Calculated properties

[rev-vdW-DF2] O3 on the Ru(0001) surface covered by one monolayer of H occupying fcc threefold hollows, molecularly adsorbed at 0.99 per nm² (remark: at best metastable, as a reacted form is lower in r2SCAN+rVV10; a bond of the surface opens): shortest O-Ru bond length between adsorbate and surface = 2.03 angstrom